{"compound": "Ru(0001) surface step HCOOH(a) → HCOO(a) + H(a) (1.9 MeCp/nm² preadsorbed)", "system": "supercell area of 1.59 nm²", "method": "rev-vdW-DF2", "remark": "this method missed its lab check on clean surfaces' barriers; any barrier to entering the layer is left out", "transition-state level on the energy profile, with the gas-phase reactant as zero [eV]": -0.58}
{"compound": "the reaction Ir(MeCp)(cod)* → Ir(MeCp)* + cod* on Ir(111) precovered with 5.6 CO per nm²", "system": "1.61 nm² cell, cod: 1,5-cyclooctadiene", "method": "RPBE//rev-vdW-DF2", "remark": "a lower path, on which other bonds change too, may exist; DFT didn't follow the whole path", "transition-state level on the energy profile, with the gas-phase reactant as zero [eV]": 3.46}
{"compound": "loss of one O atom from adsorbed MoO2Br2 to the Mo(321) surface, leaving MoOBr2* and O*, at a CO precoverage of 7.2 per nm²", "system": "supercell area of 1.11 nm²", "method": "rev-vdW-DF2", "remark": "this method missed its lab check on clean surfaces' barriers; the layer rearranges into a higher form than its reference, and a lower one may exist", "transition-state level on the energy profile, with the gas-phase reactant as zero [eV]": -3.96, "coverage-induced shift of the transition-state energy from its clean-surface value, both relative to the gas phase [eV]": 2.29}
{"compound": "reaction Rh(cod)(Cp)* → Rh(cod)* + (Cp)* on Rh(111) precovered with 7.6 CO per nm²", "system": "1.57 nm² cell, cod: 1,5-cyclooctadiene", "method": "optB88-vdW//rev-vdW-DF2", "remark": "the same calculation in rev-vdW-DF2 missed its lab check on clean surfaces' barriers; the path may rise further; any barrier to entering the layer is left out; only an estimate, as no saddle converged", "transition-state level on the energy profile, with the gas-phase reactant as zero [eV]": -2.12}